cubic SrH2 in Fm-3m, cubic | DFT (PBEsol) | isotropic shear modulus μ (Hill approximation) 25.64 GPa | VRH-averaged elastic modulus E 62.80 GPa | elastic stiffness c11 72.14 GPa | elastic stiffness c12 20.94 GPa | elastic stiffness c44 25.67 GPa | VRH Poisson's ratio 0.225
TaSnC2 in P63mc | PET-MAD-S 1.6 (machine-learned potential) | isotropic shear modulus μ (Hill approximation) 69.16 GPa | VRH-averaged elastic modulus E 182.9 GPa | elastic stiffness c11 296.5 GPa | elastic stiffness c12 118.9 GPa | elastic stiffness c13 117.8 GPa | elastic stiffness c33 249.6 GPa
orthorhombic MnFeW2Si4 in Pmc21, orthorhombic, 2 + 2 superlattice | MACE-MPA-0 (machine-learned potential) | isotropic shear modulus μ (Hill approximation) 66.24 GPa | VRH-averaged elastic modulus E 174.0 GPa
trigonal ordered Cs0.5K0.5SnP in P3m1, trigonal, 1 + 1 superlattice | PET-OMAD-S (machine-learned potential) | isotropic shear modulus μ (Hill approximation) 15.44 GPa | VRH-averaged elastic modulus E 39.17 GPa | maximum zone-centre phonon frequency ω_max of the modelled cell 290.6 cm^-1 | VRH Poisson's ratio 0.268 | polycrystalline P-wave velocity 3.381 km s⁻¹ | isotropic aggregate VS 1.902 km s⁻¹
Ga3AlSb2As2 in Amm2, 1 + 1 superlattice | PET-MAD-S 1.6 (machine-learned potential) | isotropic shear modulus μ (Hill approximation) 34.50 GPa | VRH-averaged elastic modulus E 86.04 GPa | maximum zone-centre phonon frequency ω_max of the modelled cell 335.6 cm^-1 | VRH Poisson's ratio 0.247 | estimated Vickers hardness (empirical correlation) 5.209 GPa | polycrystalline P-wave velocity 4.506 km s⁻¹
Janus SnSSe | DFT (LDA) | isotropic shear modulus μ (Hill approximation) 24.89 GPa | VRH-averaged elastic modulus E 63.89 GPa | elastic stiffness c11 122.3 GPa | elastic stiffness c12 36.70 GPa | elastic stiffness c13 31.54 GPa | elastic stiffness c33 47.59 GPa
monoclinic Zr2PdPtSi4 in Pm, monoclinic, 1 + 1 superlattice | PET-OMAD-S (machine-learned potential) | isotropic shear modulus μ (Hill approximation) 60.53 GPa | VRH-averaged elastic modulus E 160.8 GPa | maximum zone-centre phonon frequency ω_max of the modelled cell 369.6 cm^-1
cubic Ba2TaSnO6 in Fm-3m, cubic, 1 + 1 superlattice | MACE-MPA-0 (machine-learned potential) | isotropic shear modulus μ (Hill approximation) 62.07 GPa | VRH-averaged elastic modulus E 151.7 GPa | VRH Poisson's ratio 0.222 | polycrystalline P-wave velocity 4.900 km s⁻¹ | isotropic aggregate VS 2.928 km s⁻¹ | Debye temperature from elastic wave velocities 388.0 K